PBEsol+SOC predicts that La2Ag2ZnHgGa4 (space group No. 21) has a DOS near EF (about ±0.2 eV) of 0.377 states/eV per atom.